Calculated properties

When rutile TiO2 is calculated with DFT-r2SCAN, the lattice constant a is 4.597 Å and the lattice constant c is 2.954 Å. In experiments on it, a = 4.59 Å (tP6).